amorphous WO3 with an OH density of 4.1 nm⁻², as a model of native W oxide, reaction MoCl5 → MoCl4* + Cl* at a full inhibitor layer of ethanol (bound by EtOH + OH* → C2H5O* + H2O; 3.4 per nm²), less one molecule per cell,, simulation cell cross-section 1.46 nm² by HSE06-D3(BJ)//r²SCAN+rVV10 (remark: not checked against measurements; a lower path may exist; one patch of a glass that a learned potential made; the top may be a constrained point on the way into the layer) -> transition-state energy referenced to the reactants at infinite separation -0.89 eV, reaction barrier from the adsorbed state 0.25 eV, ΔE‡ shift of the TS level by the inhibitor (inhibited − uninhibited, best site on each) 0.06 eV
a-Al2O3 surface covered with fluorine at 7.2 atoms/nm², (1-ethyl-1,4-cyclohexadiene)(ethylbenzene)ruthenium adsorbed, at a gas pressure of 10 Pa, in a 1.11 nm² simulation cell by transition-state theory on r²SCAN+rVV10 (remark: not checked against measurements; one patch of a glass that a learned potential made; the slab has a lower form) -> log10 of the equilibrium fractional coverage by the intact molecule at 250 °C, ignoring reactions -1.9
model ruthenium native oxide, disordered RuO2 on Ru(0001), OH density 3.8 per nm², reaction Ru(acac)3 → C15H20O6Ru* + H* (by C-H scission; Ru(acac)3 = tris(acetylacetonato)ruthenium), at a gas pressure of 10 Pa, in a 1.57 nm² simulation cell by transition-state theory on r²SCAN+rVV10 (remark: this method missed its lab check on sticking probabilities; one patch of a glass that a learned potential made; with estimated vibrations) -> log10 of the first-order pre-exponential factor for reaction of the adsorbed species in s⁻¹ at 250 °C 13.0, log10 k_fwd (k_fwd in s⁻¹, adsorbed reactant) at 250 °C 0.9
amorphous HfO2 surface bearing 6.7 OH groups per nm², 1-octanethiol adsorbed, simulation cell cross-section 2.39 nm² by r²SCAN+rVV10 (remark: one patch of a glass that a learned potential made) -> closest S···Hf contact, S of the molecule to Hf of the surface 2.94 angstrom, Q_Bader(adsorbate) 0.03 e
clean (110) facet of W, reaction [C6H6N]* + WF6 → F* + [C6H6N]WF5* at a full inhibitor layer of aniline (bound by aniline → C6H6N* + ½ H2; 2.7 per nm²), at a gas pressure of 10 Pa, in a 1.48 nm² simulation cell by transition-state theory on optB88-vdW//r²SCAN+rVV10 (remark: not checked against measurements; from a constrained structure, not a true saddle; the adsorbed precursor is ionized, so this holds only at about one per cell; the product can fall back, so it assumes a further step that takes 1 s; with estimated vibrations) -> log10 of net reaction events per site per second at 250 °C, disregarding competing reactions -4.6, log10 of net reaction events per site per second at 400 °C, disregarding competing reactions -6.4, log10 of net reaction events per site per second at 550 °C, disregarding competing reactions -7.6
pristine (100) surface of TiN, reaction RuCpEt(CO)2 → RuC9H10O2* (in which its C bonds to the surface's N; RuCpEt(CO)2 = dicarbonyl(cyclopentadienyl)(ethyl)ruthenium), simulation cell cross-section 1.16 nm² by rev-vdW-DF2//r²SCAN+rVV10 (remark: r2SCAN+rVV10 missed its lab check on barriers; the saddle may be that of another motion) -> reaction barrier from the adsorbed state 0.82 eV, transition-state energy referenced to the reactants at infinite separation -0.46 eV
clean (0001) facet of Ru, bis(cyclopentadienyl)dimethylhafnium adsorbed on a full inhibitor layer of acetylacetone (enol) (bound by Hacac → C5H7O2* + ½ H2; 2.5 per nm²), less one molecule per cell,, simulation cell cross-section 1.57 nm² by transition-state theory on rev-vdW-DF2//r²SCAN+rVV10 (remark: not checked against measurements; with estimated vibrations) -> Arrhenius Ea for molecular desorption at 250 °C 1.12 eV, 150 °C rate constant for desorption as the intact molecule, as log10(k/s⁻¹) 7.0, 250 °C rate constant for desorption as the intact molecule, as log10(k/s⁻¹) 9.6, 350 °C rate constant for desorption as the intact molecule, as log10(k/s⁻¹) 11.3
Si(100)-(2×1), with one H on each dimer atom, carrying the product of Mo(MeCp)(CO)2(NO) → Mo(MeCp)(CO)(NO)* + CO, reaction MoH(MeCp)(CO)(NO)* + H2 → MoH2(CO)(NO)* + MeCpH, simulation cell cross-section 1.18 nm² by optB88-vdW//r²SCAN+rVV10 (remark: not checked against measurements; other bonds change too) -> reaction energy before product desorption, relative to the separated reactants 1.27 eV, desorption energy of the gaseous by-product 1.85 eV
distorted bare cubic TaN(100) surface, MoCl5 adsorbed on a full inhibitor layer of (dimethylamino)trimethylsilane (bound by SiMe3(NMe2) → SiC5H14N* + ½ H2; 1.9 per nm²), less one molecule per cell,, at a gas pressure of 10 Pa, in a 1.54 nm² simulation cell by transition-state theory on r²SCAN+rVV10 (remark: not checked against measurements; its electronic state is in doubt; the ideal slab's distortion is peculiar to this cell; with estimated vibrations) -> log10 of the equilibrium fractional coverage by the intact molecule at 400 °C, ignoring reactions 0.0
clean (110) facet of Mo, reaction [C4H9S]* + MoO2Cl2 → Cl* + [C4H9S]MoO2Cl* at a full inhibitor layer of butanethiol (bound by BuSH → C4H9S* + ½ H2; 5.9 per nm²), less one molecule per cell,, simulation cell cross-section 1.54 nm² by optB88-vdW//r²SCAN+rVV10 (remark: not checked against measurements) -> reaction energy before product desorption, relative to the separated reactants -3.00 eV, reaction energy from the separated reactants to the separated products 1.16 eV
bare β-Mo2N(001), reaction Hf(NMe2)4 → C8H23HfN4* + H* (by C-H scission, on the surface's metal atoms; Hf(NMe2)4 = tetrakis(dimethylamido)hafnium), at a gas pressure of 10 Pa, in a 1.44 nm² simulation cell by transition-state theory on r²SCAN+rVV10 (remark: this method missed its lab check on sticking probabilities; its electronic state is in doubt; r2SCAN+rVV10's magnetism here may be an artefact; the slab has a lower form) -> log10 of the back-reaction rate constant in s⁻¹ at 250 °C 4.8
clean (0001) facet of Co, reaction Mo(NtBu)2(NMe2)2 → Mo(NtBu)(NMe2)2* + NtBu* (Mo(NtBu)2(NMe2)2 = bis(tert-butylimido)bis(dimethylamido)molybdenum), at a gas pressure of 10 Pa, in a 1.47 nm² simulation cell by transition-state theory on r²SCAN+rVV10 (remark: this method missed its lab check on sticking probabilities; a higher saddle may lie on the way) -> log10 of net reaction events per site per second at 150 °C, disregarding competing reactions 4.2, log10 of net reaction events per site per second at 250 °C, disregarding competing reactions 4.1, log10 of net reaction events per site per second at 350 °C, disregarding competing reactions 4.1, log10 of net reaction events per site per second at 450 °C, disregarding competing reactions 4.0
clean (111) facet of Cu, Si(NCO)4 adsorbed on a full inhibitor layer of aniline (bound by aniline → C6H6N* + ½ H2; 5.4 per nm²), less one molecule per cell,, simulation cell cross-section 1.48 nm² by r²SCAN+rVV10 -> nearest-neighbor distance from the molecule's C to inhibitor H 2.69 angstrom, precursor Si height relative to the top of the undisturbed layer (highest heavy atom) 3.5 angstrom, Q_Bader(adsorbate) -0.02 e
clean (001) surface of C54-TiSi2, H2 adsorbed on a full inhibitor layer of trimethoxy(propyl)silane (bound by Si(nPr)(OMe)3 → SiC5H13O2* + CH3O*; 1.3 per nm²), simulation cell cross-section 1.57 nm² by r²SCAN+rVV10 (remark: the slab has a lower form) -> Δμz of the cell on adsorption, with z along the outward normal and positive meaning positive end outward -0.08 e Å, Δφ on adsorption 0.09 eV, ZPE correction to E_ads 0.12 eV, ΔS_ads (harmonic, 250 °C, 1 bar) -111 J/(mol K)
amorphous MoO3 with an OH density of 4.1 nm⁻², as a model of native Mo oxide, reaction Ru(EtCp)(dmpd) → RuC14H20* (in which its Ru-C bond parts; Ru(EtCp)(dmpd) = (2,4-dimethylpentadienyl)(ethylcyclopentadienyl)ruthenium), at a gas pressure of 10 Pa, in a 1.46 nm² simulation cell by transition-state theory on HSE06-D3(BJ)//r²SCAN+rVV10 (remark: r2SCAN+rVV10 missed its lab check on sticking probabilities; a spin crossing wasn't calculated; an approximate top, which may be no true saddle; an electron probably moves on adsorption; its electronic state is in doubt; one patch of a glass that a learned potential made; the adsorbed molecule is an ion; the path was followed in a higher electronic state; the product can fall back, so it assumes a further step that takes 1 s; with estimated vibrations) -> log10 of net reaction events per site per second at 150 °C, disregarding competing reactions -3.0, log10 of net reaction events per site per second at 250 °C, disregarding competing reactions -2.5, log10 of net reaction events per site per second at 350 °C, disregarding competing reactions -2.3, log10 of net reaction events per site per second at 450 °C, disregarding competing reactions -2.7
amorphous SiO2 surface bearing 4.1 OH groups per nm², MoCl5 adsorbed on a full inhibitor layer of (dimethylamino)dimethyl(octyl)silane (bound by SiMe2(nOct)(NMe2) + H* → SiC10H23* + C2H7N; 2.8 per nm²), less one molecule per cell,, simulation cell cross-section 1.45 nm² by rev-vdW-DF2//r²SCAN+rVV10 (remark: not checked against measurements; a better pose may have been missed; one patch of a glass that a learned potential made; the reference layer relaxed to a lower form; the slab has a lower form) -> E_ads of the molecule (negative = bound) -0.61 eV